First-principles data

TaNbAsP in Pmm2, +0.8% uniaxial strain along [010] / PET-OMAD-S (machine-learned potential) / V/N: 16.4 Å³/atom
Nb₅CN₄ in R3̄m, No. 166, at 6 gigapascals / r²SCAN / N(E) within ~0.2 eV of EF: 0.394 states/eV per atom
Li3AuCl4 in I4/mmm / PET-OMat-S (machine-learned potential) / E_form: -1.44 eV per atom
VW2NbS8 in P3m1, +1.5% biaxial strain in the (0001) plane / PBE+D3(BJ) / V/N: 17.9 Å³/atom
ZnFe₂LiAs₂ in P4mm, No. 99, -1% strain applied along the [001] axis / MACE-MPA-0 (machine-learned potential) / V/N: 14.4 Å³/atom
Ga₂NP in R3̄m, No. 166 / rev-vdW-DF2 / V/N: 13.5 Å³/atom
InAlSc₂N₄ in Pmm2, No. 25 / PBEsol / V/N: 10.9 Å³/atom
Pb₂GeS₃ in P3m1, No. 156 / PBE / V/N: 24.9 Å³/atom
In₂NiCo in P4/mmm, No. 123, (001)-plane biaxial strain: -2.4%, cell clamped out of plane / PBEsol / nearest-neighbor distance averaged over all atoms: 2.632 Å / minimum first-shell distance around In: 2.629 Å / longest In bond length in the first coordination shell: 2.639 Å
CaCdSi2O6 in C2/c / LDA / average Cd-site bond length (6 nearest neighbors): 2.246 Å
molybdenum in Im3̄m, No. 229 / WC / N(E) within ~0.2 eV of EF: 0.631 states/eV per atom / mean Fermi velocity ⟨vF⟩: 7.805 10⁵ m/s / Voigt–Reuss–Hill shear modulus: 123.5 GPa / modulus of elasticity (Hill average): 322.1 GPa / elastic stiffness constant C11: 482.0 GPa / elastic stiffness constant C12: 171.5 GPa; vs observed: shear modulus = 126 GPa (bcc), Young's modulus = 324 GPa (bcc, 298 K), C11 = 460 GPa (bcc, single crystal, 298 K), C12 = 176 GPa (bcc)
NbLaSr₂O₆ in P4/mmm, No. 123 / SevenNet-0 (machine-learned potential) / E_form: -2.73 eV per atom
WTa₂N₃ in R32, No. 155 / revPBE / V/N: 10.8 Å³/atom
CoAgCu2 in P6/mmm / PBE / N(E) within ~0.4 eV of EF: 0.810 states/eV per atom / spin polarization near EF: -63.29 % / maximum local spin moment: 1.705 Bohr magnetons
PbSi₅C₃Ge₃ in P3m1, No. 156, +2.25% strain along the [11̄00] axis, no transverse cell relaxation / r²SCAN / calculated band gap: 0.00 eV
CoLa₃Br₃ in Pm3̄m, No. 221 / PET-OMat-S (machine-learned potential) / V/N: 31.3 Å³/atom
tungsten disulfide, two-dimensional structure, in-plane uniaxial ε = +2%, ⊥ shortest lattice translation / PBEsol / calculated Eg (direct): 1.839 eV
Cd₂AsBr in P3m1, No. 156 / LDA (remark: doubtful: the cell is unstable against strain in DFT) / elastic stiffness constant C44: 4.92 GPa / Hill-averaged Poisson ratio: 0.426 / isotropic aggregate VP: 2.861 km/s / shear sound speed (polycrystalline): 1.028 km/s / θD^el: 112.3 K
Ni₂FeMn in C2/m, No. 12 / AM05 (remark: not the ground state) / magnetic moment: 1.39 μB per atom
NiPtCo₆ in P6̄m2, No. 187 / MACE-MPA-0 (machine-learned potential) / V/N: 11.6 Å³/atom
HgInNaEu in P4/nmm, No. 129 / r²SCAN / V/N: 27.4 Å³/atom
NaVFeF7 in Cmcm / PBE+U / maximum local spin moment: 4.430 Bohr magnetons
RuFe3Si4 in R3, +0.5% biaxial strain in the (0001) plane / PBE / V/N: 11.7 Å³/atom
Ni₆Pt₃Fe₂Mn in Pmm2, No. 25, shear strain of +3% between the [001] and [100] directions / PBEsol / nearest-neighbor distance averaged over all atoms: 2.524 Å / minimum first-shell distance around Mn: 2.552 Å / longest Mn bond length in the first coordination shell: 2.654 Å
SnBaGe₃O₉ in P6̄c2, No. 188 / PBE+D3 / calculated band gap: 2.89 eV
stannite Cu2CdGeSe4 in I-42m, -1.5% biaxial strain in the (110) plane / PBEsol / calculated band gap: 0.00 eV; vs observed: unstrained Cu2CdGeSe4 (α, stannite type, I-42m): band gap = 1.29 eV
Sn₂RuPdLa in I4̄m2, No. 119, -1.6% strain applied along the [001] axis / PBE / V/N: 22.8 Å³/atom
zirconium nitride in P6₃/mmc, No. 194, (0001) in-plane biaxial strain of -3% / r²SCAN (remark: without LO-TO splitting) / top zone-centre optical mode: 624 cm-1
SnGe₇ in Amm2, No. 38, -2% strain applied along the [100] axis / optB88-vdW / V/N: 25.8 Å³/atom
NiPdPtFe in R3m, No. 160 / LAK / N(E) within ~0.2 eV of EF: 0.831 states/eV per atom / mean Fermi velocity ⟨vF⟩: 3.875 10⁵ m/s / spin polarization near EF: -64.65 % / maximum local spin moment: 3.184 Bohr magnetons
Mn₂PCl in R3̄m, No. 166, at 1.5 gigapascals / PBE+U / magnetic moment: 0.00 μB per atom
CsO₃Cl in R3m, No. 160 / PBE0@PBE / calculated Eg (direct): 7.856 eV